DFT results

- a Si dangling bond (backed by two Si and one O) near the interface of SiO2 on Si(001), 1.2 Å into the Si from interface 1, total charge 0, reaction: Si-H + HF → Si-F + H2: r2SCAN+rVV10 (remark: one path at one site in one model; not checked against measurements) reverse activation energy 2.33 eV